DFT results

Task: estimate the PBEsol on r²SCAN geometries result for C on O's site (in the electrode's outer plane that the polarization points towards; nearest its centre are C at 0.0 Å, W at 1.9 Å and W at 1.9 Å) in a stack of W(001)/Hf0.5Zr0.5O2 (orthorhombic)/W(001) + 6.0 O/nm² (remark: atoms' shifts narrowly missed their lab check; one small model of the interface; the stack has a lower, rebuilt form; atoms move off their sites).
Answer: initial-state W 4f binding-energy shift caused by the defect (one atom 1.9 Å from the defect's centre, the lower in value of 2 sorts there) -0.18 eV, initial-state W 4f binding-energy shift caused by the defect (one atom 1.9 Å from the defect's centre, the higher in value of 2 sorts there) 0.06 eV, initial-state W 4f binding-energy shift caused by the defect (mean over 2 atoms 2.2 Å from the defect's centre) 0.31 eV, initial-state O 1s binding-energy shift caused by the defect (one atom 2.7 Å from the defect's centre) 0.01 eV, initial-state O 1s binding-energy shift caused by the defect (one atom 3.0 Å from the defect's centre) 0.03 eV and initial-state O 1s binding-energy shift caused by the defect (one atom 3.1 Å from the defect's centre) 0.38 eV